{"formula": "Zr4PtGa3", "sg": "Pmm2, No. 25", "case": "neutral Ga on the Pt site, 32-atom cell, chemical potentials of the pure elements", "xc": "r2SCAN meta-GGA", "formation enthalpy [eV]": 0.89}
{"formula": "InGa4AsSb4", "sg": "R3m, No. 160", "case": "neutral As on the Sb site (site 4 of 4), 30-atom cell, chemical potentials of the pure elements", "xc": "GGA-PBEsol", "formation enthalpy [eV]": -0.18}
{"formula": "TiTa6W5", "sg": "Immm, No. 71", "case": "neutral Ti on the W site (site 1 of 3), 24-atom cell, chemical potentials of the pure elements", "xc": "r2SCAN+SOC", "formation enthalpy [eV]": 0.36}
{"formula": "Mg2Tl", "sg": "P31m, No. 157", "case": "neutral Tl vacancy (site 2 of 2), supercell of 54 atoms, under magnesium-rich conditions", "xc": "HSE06 hybrid DFT", "remark": "doubtful: it includes the strain energy of another functional's geometry", "formation enthalpy [eV]": 0.88}
{"formula": "Ga3Al4P4As3", "sg": "R3m, No. 160", "case": "neutral As on the Ga site (site 1 of 3), 42-atom cell, chemical potentials of the pure elements", "xc": "MACE-MPA-0 (machine-learned potential)", "formation enthalpy [eV]": 1.98}
{"formula": "WTiC2", "sg": "Pmm2", "case": "neutral Ti-on-W antisite, 32-atom cell, from the pure elements", "xc": "HSE06 hybrid DFT", "remark": "doubtful: it includes the strain energy of another functional's geometry", "formation enthalpy [eV]": -0.55}
{"formula": "Ga4B3As7", "sg": "Cm, No. 8", "case": "neutral Ga vacancy (site 3 of 4), 42-atom cell, chemical potentials of the pure elements", "xc": "r2SCAN meta-GGA", "remark": "doubtful", "formation enthalpy [eV]": 2.46}
{"formula": "Mg2Cd3S4Te", "sg": "R3m, No. 160", "case": "neutral Mg self-interstitial, 40-atom cell, chemical potentials of the pure elements", "xc": "SevenNet-l3i5 (machine-learned potential)", "formation enthalpy [eV]": 0.21}
{"formula": "Al3P2As", "sg": "P-4m2, No. 115", "case": "neutral Al vacancy (site 1 of 4), 48-atom cell, chemical potentials of the pure elements", "xc": "HSE06 hybrid DFT", "remark": "doubtful: it includes the strain energy of another functional's geometry", "formation enthalpy [eV]": 5.83}
{"formula": "Cd5Hg3Se6Te2", "sg": "P1", "case": "neutral Se vacancy (site 3 of 6), 32-atom cell, from the pure elements", "xc": "GGA-PBEsol", "formation enthalpy [eV]": 2.62}
{"formula": "Mg3ScPt12", "sg": "P4/mmm, No. 123", "case": "neutral Sc on the Mg site (site 2 of 2), 32-atom cell, chemical potentials of the pure elements", "xc": "r2SCAN meta-GGA", "formation enthalpy [eV]": -1.99}
{"formula": "InGa3Te3S", "sg": "P3m1", "case": "neutral Te vacancy (site 2 of 3), 32-atom cell, from the pure elements", "xc": "rVV10", "formation enthalpy [eV]": 2.11}
{"formula": "Cs2SrCdCl6", "sg": "Fm-3m, No. 225", "case": "neutral Cd on the Sr site, 40-atom cell, chemical potentials of the pure elements", "xc": "r2SCAN meta-GGA", "formation enthalpy [eV]": 4.34}
{"formula": "RbH4VO2F4", "sg": "C2/c, No. 15", "case": "neutral H vacancy (site 2 of 2), 24-atom cell, chemical potentials of the pure elements", "xc": "r2SCAN meta-GGA", "formation enthalpy [eV]": 1.16}
{"formula": "Ti4C3N", "sg": "Pm-3m", "case": "neutral C-on-N antisite, 32-atom cell, from the pure elements", "xc": "r2SCAN meta-GGA", "formation enthalpy [eV]": 1.98}
{"formula": "Ti6AuAs2", "sg": "P31m, No. 157", "case": "neutral C interstitial defect, 27-atom cell, chemical potentials of the pure elements", "xc": "HSE06 hybrid DFT", "remark": "doubtful: it includes the strain energy of another functional's geometry", "formation enthalpy [eV]": 0.71}
{"formula": "Hg2Zn5S6Se", "sg": "P1, No. 1", "case": "neutral Hg vacancy (next to 4 S), 28-atom cell, chemical potentials of the pure elements", "xc": "HSE06 hybrid DFT", "remark": "doubtful: it includes the strain energy of another functional's geometry", "formation enthalpy [eV]": 3.56}
{"formula": "Bi4Sb2SeTe8", "sg": "P3m1, No. 156", "case": "neutral Te vacancy (site 2 of 8), 45-atom cell, chemical potentials of the pure elements", "xc": "OFR2", "remark": "doubtful: it includes the strain energy of another functional's geometry", "formation enthalpy [eV]": 1.83}
{"formula": "Pb5Se3Te2", "sg": "Immm, No. 71", "case": "neutral Pb on the Se site (site 1 of 2), 30-atom cell, chemical potentials of the pure elements", "xc": "r2SCAN meta-GGA", "formation enthalpy [eV]": 2.88}
{"formula": "CdZn5S6", "sg": "Cm, No. 8", "case": "neutral Zn vacancy (site 4 of 5), 24-atom cell, chemical potentials of the pure elements", "xc": "GGA-PBEsol", "remark": "doubtful", "formation enthalpy [eV]": 4.10}
{"formula": "MgY2AlN", "sg": "P4/mmm, No. 123", "case": "neutral Mg on the Y site, 40-atom cell, chemical potentials of the pure elements", "xc": "HSE06 hybrid DFT", "remark": "doubtful: it includes the strain energy of another functional's geometry", "formation enthalpy [eV]": 1.67}
{"formula": "Mg4Rh2AuCu", "sg": "R-3m", "case": "neutral Rh vacancy, 32-atom cell, from the pure elements", "xc": "r2SCAN meta-GGA", "formation enthalpy [eV]": 0.87}
{"formula": "NbMoAlC", "sg": "P63mc, No. 186", "case": "neutral Al on the Nb site, 32-atom cell, chemical potentials of the pure elements", "xc": "HSE06 hybrid DFT", "remark": "doubtful: it includes the strain energy of another functional's geometry", "formation enthalpy [eV]": 1.68}
{"formula": "Ag4Al5", "sg": "C2/m, No. 12", "case": "neutral Ag vacancy (next to 4 Ag and 8 Al), supercell of 27 atoms, under silver-rich conditions", "xc": "PET-OMat-S (machine-learned potential)", "formation enthalpy [eV]": 0.69}
{"formula": "PbCd2Hg2Se5", "sg": "P1", "case": "neutral Se vacancy (next to 1 Cd, 1 Hg and 2 Pb), 30-atom cell, from the pure elements", "xc": "GGA-PBEsol", "formation enthalpy [eV]": 1.17}
{"formula": "TiWPt2Al4", "sg": "Pmm2, No. 25", "case": "neutral Al vacancy (site 2 of 4), 32-atom cell, chemical potentials of the pure elements", "xc": "GGA-PBEsol", "formation enthalpy [eV]": 2.41}
{"formula": "Ta7W5", "sg": "Cmmm", "case": "neutral Ta-on-W antisite (next to 8 Ta), 24-atom cell, W-rich", "xc": "r2SCAN meta-GGA", "formation enthalpy [eV]": 0.45}
{"formula": "CdZn2SSe2", "sg": "I-4m2, No. 119", "case": "neutral Se vacancy, 30-atom cell, chemical potentials of the pure elements", "xc": "r2SCAN+D3(BJ)", "remark": "doubtful: it includes the strain energy of another functional's geometry", "formation enthalpy [eV]": 2.98}
{"formula": "MgRuIrGe", "sg": "F-43m", "case": "neutral Ir-on-Ru antisite, 32-atom cell, from the pure elements", "xc": "GGA-PBEsol", "formation enthalpy [eV]": -0.40}
{"formula": "Co4InS8", "sg": "F-43m, No. 216", "case": "neutral In on the S site (4-fold site), 26-atom cell, chemical potentials of the pure elements", "xc": "GGA-PBEsol", "formation enthalpy [eV]": 1.43}
{"formula": "Hg3ZnS2Se2", "sg": "Cmm2, No. 35", "case": "neutral S vacancy, 32-atom cell, chemical potentials of the pure elements", "xc": "r2SCAN+SOC", "remark": "doubtful: it includes the strain energy of another functional's geometry", "formation enthalpy [eV]": 1.80}
{"formula": "ScPdGa", "sg": "P-6m2", "case": "neutral Pd vacancy, 36-atom cell, from the pure elements", "xc": "r2SCAN meta-GGA", "remark": "doubtful", "formation enthalpy [eV]": 2.14}